Computed values

1. tetragonal Zr5Cu3 (P4/mmm), +1.5% biaxial strain in the (001) plane, other dimensions held: LAK calculated bandgap 0.00 eV